Computed values

formula  case  functional  remark  result
indium zinc oxide (amorphous, 1 In per 2 Zn)  In atom (bonded to 6 O; 3.72 Å from the defect) at interstitial H (charge +1; as a hydroxyl; nearest metals Zn at 2.3 Å, In at 2.6 Å, In at 2.8 Å, In at 2.9 Å and Zn at 3.2 Å)  DFT (r2SCAN)  such values missed their lab check, which had only other elements; a learned potential made the glass  C_Q(¹¹⁵In) 319 MHz; asymmetry parameter of the nuclear quadrupole interaction 0.44
reactant complex of the gas-phase ligand exchange Ru(EtCp)(dmpd) + AlH3 → RuH(dmpd) + AlH2(EtCp)  singlet; dmpd: 2,4-dimethylpentadienyl  PBE0-D3(BJ)//ωB97X-D3(BJ)  not checked against measurements  enthalpy change from the free reactants at 298 K -87.2 kJ/mol
aqueous conversion of [Y(HPO4)(H2O)8]⁺ (capped square antiprismatic, singlet, ligand bound by 1 phosphoryl O, protonated at phosphoryl O) to [Y(HPO4)(H2O)6]⁺ (capped trigonal prismatic, singlet, ligand bound by 1 phosphoryl O, protonated at phosphoryl O)  balanced by liquid water; ligand, in any protonation state: phosphate  r2SCAN-D4/SMD//B3LYP-D4 with no outer waters  not checked against measurements  standard Gibbs energy difference (products − reactants) at 25 °C -1.4 kJ/mol
gas-phase reaction TaCl4 → TaCl3 + Cl  -  a collision-limit estimate on ωB97M(2)//PBE0-D3(BJ)  not checked against measurements; a ground state's spin is unsure  log10 of the upper limit to the high-pressure-limit rate constant (s⁻¹) at 200 °C -29.9; log10 of the upper limit to the high-pressure-limit rate constant (s⁻¹) at 300 °C -21.9; log10 of the upper limit to the high-pressure-limit rate constant (s⁻¹) at 400 °C -16.2
intermediate of the gas-phase reaction WCl5 + Si(OCH3)(OSiH3)3 → W(OSi(OSiH3)3)Cl4 + CH3Cl  doublet, whose only reacting bonds are the old W-Cl and the new W-O; second reactant: a molecular model of a methoxy group; surface modeled: silica  PW6B95-D3(BJ)//ωB97X-D3(BJ)  not checked against measurements; strong spin-orbit coupling is left out  enthalpy change from the free reactants at 298 K 38.8 kJ/mol
B-doped Σ5 (310)[001] symmetric tilt grain boundary of bcc Mo  one solute atom per 0.78 nm²  DFT (PBEsol)  only its sign in r2SCAN was checked against measurements  free-surface minus interface segregation energy per solute atom (Rice-Wang, negative = embrittling), with the most stable site on either fracture surface 0.54 eV
gaseous ZnEt(NCO)⁺  doublet, cation of: ethyl(isocyanato)zinc  ωB97X-D3(BJ)  -  center–ligand internuclear distance R(Zn–C) 2.119 angstrom; d(Zn–N) 1.775 angstrom; angle C-Zn-N 174 deg
lone Al adatom on a suspended 1H-MoS2 sheet, one layer thick, with a 21.8° tilt boundary of pentagons and heptagons with Mo-Mo bonds  -  RPBE on r2SCAN+rVV10 geometries  the same calculation in r2SCAN+rVV10 missed its lab check  Eb at the lowest-energy site, relative to the free atom (positive = bound) 3.04 eV; ΔE at the most stable site, relative to an adatom on the defect-free sheet -2.04 eV